At the r2SCAN+rVV10 level, layered hexagonal GaN co-doped with 8.33 cat% Zn and 8.33 cat% Zr, held flat (on a wurtzite-phase (0001) template at 0% epitaxial strain, single quasirandom Ga40Zn4Zr4N48 supercell) shows a mean Bader charge of Ga of 1.69 e, a mean Bader charge of Zn of 1.11 e, a mean Bader charge of Zr of 2.32 e and a mean Bader charge of N of -1.70 e.